[r2SCAN] α-Al2O3 in R-3c, interstitial Mo, net spin 2 μB at charge +2 and 1 μB at charge +1 (remark: such barriers missed their lab check, and real ones can be far lower): Marcus capture barrier (electron capture at charge +2) = 0.64 eV, Marcus capture barrier (hole capture at charge +1) = 2.46 eV
[HISS] hafnium oxide (HfO2) in Pca21, Si at the Hf position (Si_Hf), spin-polarized, total moment 0 μB at charge state 0 and 1 μB at charge state -1, not the lowest-energy structure but a metastable one at charge state 0 (remark: other motions may carry the capture; the carrier changes its orbital on the way; from an extrapolated curve; such barriers missed their lab check, and real ones can be far lower): Marcus capture barrier (hole capture at charge -1) = 1.20 eV
[DD-r2SCAN] beta-Si3N4 in P63/m, C on Si's site next to a vacancy of N, on the N site with 3 Si neighbours at a mean 1.74 Å, net spin 1 μB at charge 0 and 0 μB at charge -1, in a metastable form at charge 0 (remark: such barriers missed their lab check, and real ones can be far lower): Marcus capture barrier (hole capture at charge -1) = 2.04 eV
[HSE06] silicon-I, In–Te defect pair (In_Si–Te_Si), spin-polarized, total moment 0 μB at charge state +1 and 1 μB at charge state 0 (remark: depends on the cell's size; such barriers missed their lab check, and real ones can be far lower): Marcus capture barrier (electron capture at charge +1) = 0.02 eV
[HSE06] zinc blende gallium arsenide, Ir at the Ga position (Ir_Ga), spin-polarized, total moment 1 μB at charge state +1 and 2 μB at charge state 0 (remark: the spin is unsure; such barriers missed their lab check, and real ones can be far lower): Marcus capture barrier (electron capture at charge +1) = 0.81 eV, Marcus capture barrier (hole capture at charge 0) = 0.24 eV
[HSE06] bixbyite indium oxide, H–O defect pair (H_i–O_i), spin-polarized, total moment 0 μB at charge state +1 and 1 μB at charge state 0, not the lowest-energy structure but a metastable one at charge state +1 (remark: a lower electronic state was found; one charge is never the lowest (negative U); one vibration describes it poorly; from an extrapolated curve; such barriers missed their lab check, and real ones can be far lower): Marcus capture barrier (electron capture at charge +1) = 0.44 eV